Simulation summary

When the (110) surface of AgInSn3 (space group C2/m) (12.7 Å film) is calculated with PET-MAD-S 1.6 (machine-learned potential), the surface energy is 0.46 J/m2. We ran PBEsol on Ga2BaO4 (space group Ama2, orthorhombic) and found that its lattice constant a is 8.827 Å, its lattice constant b is 9.272 Å and its lattice constant c is 5.338 Å. When SrCa2Zn2 (space group P4/mbm) is calculated with PET-OMAD-S (machine-learned potential) (remark: doubtful: it relaxed to a cell whose proportions differ from the given one's by over 8%), the elastic constant C44 is 16.50 GPa and the Poisson's ratio (Hill average) is 0.328. We ran r²SCAN on the (10-10) surface of Zr3Ni4Si2 (space group P-62m) (16.3 Å film) and found that its density of states within about 0.2 eV of the Fermi level is 0.899 states/eV per atom. We ran AM05 on a neutral missing S atom (site 2 of 2) in Cd5S2Se3 (space group Cm, monoclinic) (30-atom cell, μi = μi(pure element)) (remark: doubtful: it includes the strain energy of another functional's geometry) and found that its formation energy is 2.76 eV. We ran HSE06 on Re on the Mg site in cubic spinel V2MgO4 (1-in-4 replacement) (remark: not the ground state) and found that its net spin moment of the cell is 17 μB and its largest spin moment on one atom is 2.252 μB. When the (11-20) surface of CaZrNi2Sb2 (space group R3m) (8.7 Å film) is calculated with PBEsol, the ionization potential is 3.78 eV. We ran HSE06 on a neutral missing C atom (site 3 of 6) in ZrHf3C3N (space group Cm, monoclinic) (48-atom cell, μi = μi(pure element)) (remark: doubtful: it includes the strain energy of another functional's geometry) and found that its formation energy is 1.90 eV.